First-principles data

NO adsorbed on H-terminated Si(111), with one H on each top Si atom, molecular adsorption, coverage 0.87 nm⁻² | r2SCAN+rVV10 (remark: at best metastable, as a reacted form is lower in r2SCAN+rVV10) | distortion energy of the surface on adsorption 0.00 eV | ΔE<sub>def</sub> of the adsorbate 0.00 eV | interaction energy (E<sub>int</sub>) of the distorted fragments, adsorbate and surface -0.09 eV | non-local dispersion part of the adsorption energy -0.07 eV | adsorption-induced change in zero-point energy 0.01 eV | largest harmonic wavenumber of the adsorbed species 1938 cm⁻¹
GeMe4 adsorbed on α-cristobalite SiO2(101) with 4.9 single silanols per nm², molecular adsorption, coverage 0.61 nm⁻² | r2SCAN+rVV10 | distortion energy of the surface on adsorption 0.05 eV | ΔE<sub>def</sub> of the adsorbate 0.01 eV | interaction energy (E<sub>int</sub>) of the distorted fragments, adsorbate and surface -0.50 eV | non-local dispersion part of the adsorption energy -0.27 eV
B<sub>2</sub>H<sub>6</sub> adsorbate on non-crystalline InGaZnO<sub>4</sub> with an areal density of 6.9 OH groups per nm², molecular adsorption, coverage 0.86 nm⁻² | r2SCAN+rVV10 (remark: one small patch, and a learned potential made the glass; the surface is metastable, as it has a lower form; at best metastable, as a reacted form is lower in r2SCAN+rVV10) | distortion energy of the surface on adsorption 0.02 eV | ΔE<sub>def</sub> of the adsorbate 0.01 eV | interaction energy (E<sub>int</sub>) of the distorted fragments, adsorbate and surface -0.47 eV | non-local dispersion part of the adsorption energy -0.21 eV
1-methoxy-2-methyl-2-propanol adsorbed on hydroxylated α-Al2O3(0001), with 15.3 bridging OH per nm², molecular adsorption, coverage 0.73 nm⁻² | r2SCAN+rVV10 | distortion energy of the surface on adsorption 0.07 eV | ΔE<sub>def</sub> of the adsorbate 0.07 eV | interaction energy (E<sub>int</sub>) of the distorted fragments, adsorbate and surface -1.18 eV | non-local dispersion part of the adsorption energy -0.38 eV
hexafluorobutadiene adsorbed on β-Si3N4(0001) with 6.0 F and 6.0 NH per nm², molecular adsorption, coverage 0.67 nm⁻² | r2SCAN+rVV10 | distortion energy of the surface on adsorption 0.01 eV | ΔE<sub>def</sub> of the adsorbate 0.02 eV | interaction energy (E<sub>int</sub>) of the distorted fragments, adsorbate and surface -0.55 eV | non-local dispersion part of the adsorption energy -0.32 eV
pyrrole adsorbed on W(110), with half a layer of O in threefold hollows (2×1), molecular adsorption, coverage 0.88 nm⁻² | r2SCAN+rVV10 | distortion energy of the surface on adsorption 0.12 eV | ΔE<sub>def</sub> of the adsorbate 0.12 eV | interaction energy (E<sub>int</sub>) of the distorted fragments, adsorbate and surface -1.20 eV | non-local dispersion part of the adsorption energy -0.47 eV
PH<sub>3</sub> on Si<sub>0.5</sub>Ge<sub>0.5</sub>(100)-(2×1):Cl, one Cl on every dimer atom, molecular adsorption, coverage 0.82 nm⁻² | r2SCAN+rVV10 (remark: one random arrangement of the alloy) | distortion energy of the surface on adsorption 0.00 eV | ΔE<sub>def</sub> of the adsorbate 0.00 eV | interaction energy (E<sub>int</sub>) of the distorted fragments, adsorbate and surface -0.15 eV | non-local dispersion part of the adsorption energy -0.10 eV | adsorption-induced change in zero-point energy 0.03 eV | largest harmonic wavenumber of the adsorbed species 2413 cm⁻¹
SO<sub>2</sub>/H(1 ML, fcc)/Ru(0001), molecular adsorption, coverage 0.99 nm⁻² | r2SCAN+rVV10 (remark: a bond of the surface opens) | distortion energy of the surface on adsorption 1.12 eV | ΔE<sub>def</sub> of the adsorbate 0.18 eV | interaction energy (E<sub>int</sub>) of the distorted fragments, adsorbate and surface -2.14 eV | non-local dispersion part of the adsorption energy -0.33 eV | adsorption-induced change in zero-point energy 0.07 eV | largest harmonic wavenumber of the adsorbed species 1237 cm⁻¹
SiMe3(NHSiMe3) adsorbed on hydroxylated monoclinic HfO2(-111), with 2.3 terminal OH and 2.3 bridging OH per nm², molecular adsorption, coverage 0.76 nm⁻² | r2SCAN+rVV10 | distortion energy of the surface on adsorption 0.52 eV | ΔE<sub>def</sub> of the adsorbate 0.74 eV | interaction energy (E<sub>int</sub>) of the distorted fragments, adsorbate and surface -2.59 eV | non-local dispersion part of the adsorption energy -0.80 eV
CO on the TiN(111) surface passivated by a complete layer of NH where the next N layer would be, molecular adsorption, coverage 1.08 nm⁻² | r2SCAN+rVV10 (remark: an idealized termination; a bond of the surface opens) | distortion energy of the surface on adsorption 2.83 eV | ΔE<sub>def</sub> of the adsorbate 0.11 eV | interaction energy (E<sub>int</sub>) of the distorted fragments, adsorbate and surface -3.51 eV | non-local dispersion part of the adsorption energy -0.15 eV | adsorption-induced change in zero-point energy 0.12 eV | largest harmonic wavenumber of the adsorbed species 2276 cm⁻¹
acetic acid adsorbed on fluorinated monoclinic ZrO2(-111), with 18.0 F per nm², molecular adsorption, coverage 0.75 nm⁻² | r2SCAN+rVV10 (remark: the surface is metastable, as it has a lower form; a bond of the surface opens) | distortion energy of the surface on adsorption 0.75 eV | ΔE<sub>def</sub> of the adsorbate 0.17 eV | interaction energy (E<sub>int</sub>) of the distorted fragments, adsorbate and surface -2.36 eV | non-local dispersion part of the adsorption energy -0.28 eV
Mo(NMe2)4 adsorbed on hydroxylated anatase TiO2(001), with 4.7 terminal OH per nm², molecular adsorption, coverage 0.78 nm⁻² | r2SCAN+rVV10 (remark: the gap nearly closes, so it's sensitive to the cell and method; the real surface's reconstruction is left out) | distortion energy of the surface on adsorption 2.02 eV | ΔE<sub>def</sub> of the adsorbate 2.11 eV | interaction energy (E<sub>int</sub>) of the distorted fragments, adsorbate and surface -5.55 eV | non-local dispersion part of the adsorption energy -1.13 eV
aniline adsorbed on a free sheet of graphene, molecular adsorption, coverage 0.77 nm⁻² | r2SCAN+rVV10 | distortion energy of the surface on adsorption 0.00 eV | ΔE<sub>def</sub> of the adsorbate 0.00 eV | interaction energy (E<sub>int</sub>) of the distorted fragments, adsorbate and surface -0.55 eV | non-local dispersion part of the adsorption energy -0.35 eV
adsorbed WCl<sub>5</sub> on bare Cu(111), molecular adsorption, coverage 1.14 nm⁻² | r2SCAN+rVV10 | distortion energy of the surface on adsorption 0.17 eV | ΔE<sub>def</sub> of the adsorbate 1.87 eV | interaction energy (E<sub>int</sub>) of the distorted fragments, adsorbate and surface -4.84 eV | non-local dispersion part of the adsorption energy -0.82 eV | adsorption-induced change in zero-point energy 0.00 eV | largest harmonic wavenumber of the adsorbed species 357 cm⁻¹
H2S adsorbed on AlN(0001), with three F for every four top Al atoms, coverage 1.00 per nm², intact | r2SCAN+rVV10 (remark: the slab has an unscreened polarization field; a bond of the surface opens) | distortion energy of the surface on adsorption 0.57 eV | ΔE<sub>def</sub> of the adsorbate 0.02 eV | interaction energy (E<sub>int</sub>) of the distorted fragments, adsorbate and surface -2.41 eV | non-local dispersion part of the adsorption energy -0.16 eV | adsorption-induced change in zero-point energy 0.11 eV | largest harmonic wavenumber of the adsorbed species 2571 cm⁻¹
AlMe2Cl adsorbed on bare tetragonal W2N(001), of the β-Mo2N type, coverage 0.68 per nm², intact | r2SCAN+rVV10 (remark: the surface is metastable, as it has a lower form) | distortion energy of the surface on adsorption 0.46 eV | ΔE<sub>def</sub> of the adsorbate 4.39 eV | interaction energy (E<sub>int</sub>) of the distorted fragments, adsorbate and surface -8.06 eV | non-local dispersion part of the adsorption energy -0.64 eV